First-principles data

formula	symmetry	system	method	remark	result	experiment
L10 CoNi	P4/mmm	(110) surface, 10.3 Å film	DFT (LDA)	-	density of states within about 0.2 eV of the Fermi energy 1.298 states/eV per atom; maximum atom-resolved spin moment 1.837 μB	-
ScCd3	P63/mmc	(0001) surface, 9.6 Å film	optB86b-vdW	doubtful	density of states within about 0.2 eV of the Fermi energy 0.706 states/eV per atom	-
fluorite-type CoSi2	Fm-3m	-	revPBE	-	density of states within about 0.2 eV of the Fermi energy 0.339 states/eV per atom; mean magnitude of the group velocity on the Fermi surface 7.495 10⁵ m/s	-
RuNi	P4/mmm	(110) surface, 16.5 Å film	PW91	-	density of states within about 0.2 eV of the Fermi energy 1.529 states/eV per atom	-
Ag2CuSn	Pmn21	(100) surface, 6.9 Å film	optB88-vdW	-	density of states within about 0.2 eV of the Fermi energy 0.314 states/eV per atom	-
Co₃Fe₂Ni	Pmm2	-	DFT-PBEsol	-	density of states within about 0.2 eV of the Fermi energy 1.051 states/eV per atom; spin polarization near the Fermi level -59.45 %; maximum atom-resolved spin moment 2.534 μB	-
C11b WSi₂	-	(001) surface, 7.8 Å film	DFT-PBEsol	-	density of states within about 0.2 eV of the Fermi energy 0.612 states/eV per atom	-
Fe₂PtPd	Pmmm	-	DFT (LDA)	-	density of states within about 0.2 eV of the Fermi energy 0.691 states/eV per atom; mean magnitude of the group velocity on the Fermi surface 4.169 10⁵ m/s; spin polarization near the Fermi level -39.47 %; maximum atom-resolved spin moment 2.804 μB	-
Heusler Ni2MnSn	Fm-3m	(110) surface, 6.3 Å film	DFT-PBEsol	-	density of states within about 0.2 eV of the Fermi energy 0.598 states/eV per atom; spin polarization near the Fermi level -14.96 %; maximum atom-resolved spin moment 3.656 μB	-
In	-	(111) slab, about 10 Å thick, with Mg for the outermost In	PBEsol+D3	doubtful	density of states within about 0.2 eV of the Fermi energy 0.371 states/eV per atom	-
YFe₂Si₂	I4/mmm	(100) surface, 7.8 Å film	DFT-PBE	doubtful	density of states within about 0.2 eV of the Fermi energy 1.220 states/eV per atom	-
LaFe₂P₂	-	(101) slab, about 7 Å thick (on the ordered crystal's own axes), with N for the outermost P	DFT-PBEsol	-	density of states within about 0.2 eV of the Fermi energy 0.909 states/eV per atom; spin polarization near the Fermi level -8.27 %; maximum atom-resolved spin moment 0.655 μB	-
MnNi₂Si	-	(110) slab, about 8 Å thick	r2SCAN+rVV10	-	density of states within about 0.2 eV of the Fermi energy 0.586 states/eV per atom; spin polarization near the Fermi level -26.57 %; maximum atom-resolved spin moment 4.089 μB	-
TlSe	P6₃/mmc	(101̄0) surface, 17.9 Å film	PBE+D3(BJ)	-	density of states within about 0.2 eV of the Fermi energy 0.484 states/eV per atom	-
L10 NiFe	-	-	DFT-r2SCAN	-	density of states within about 0.2 eV of the Fermi energy 0.552 states/eV per atom; mean magnitude of the group velocity on the Fermi surface 5.617 10⁵ m/s; spin polarization near the Fermi level -53.77 %; maximum atom-resolved spin moment 2.896 μB	Fe0.5Ni0.5 (alloy, Fm-3m): ordered moment = 2.6 μB (for Fe, neutron diffraction and magnetometry)
ScB12	Fm-3m	(001) surface, 11.1 Å film	DFT-PBEsol	-	density of states within about 0.2 eV of the Fermi energy 0.157 states/eV per atom	-
tetragonal BaFe2As2	I4/mmm	-	DFT-PBE	-	density of states within about 0.2 eV of the Fermi energy 0.619 states/eV per atom	-
rock-salt ZrN	-	(001) surface, 6.8 Å film	WC	-	density of states within about 0.2 eV of the Fermi energy 0.296 states/eV per atom	-
WRuO₄	Cmmm	(100) surface, 6.8 Å film	RPBE	-	density of states within about 0.2 eV of the Fermi energy 0.626 states/eV per atom	-
LaPd₂Ge₂	I4/mmm	(100) surface, 6.5 Å film	DFT-PBE	-	density of states within about 0.2 eV of the Fermi energy 0.871 states/eV per atom	-
TiSi	Cmmm	(010) surface, 4.1 Å film	DFT-PBE	-	density of states within about 0.2 eV of the Fermi energy 0.554 states/eV per atom	-
B1 LaSe	-	-	PBE+SOC	-	density of states within about 0.2 eV of the Fermi energy 0.640 states/eV per atom; mean magnitude of the group velocity on the Fermi surface 6.418 10⁵ m/s	-
TaMo	Cmmm	(100) surface, 11.2 Å film	DFT-PBEsol	-	density of states within about 0.2 eV of the Fermi energy 1.167 states/eV per atom	-
ZrTi₂N₃	P3̄m1	(101̄0) surface, 10.6 Å film	WC	-	density of states within about 0.2 eV of the Fermi energy 0.489 states/eV per atom	-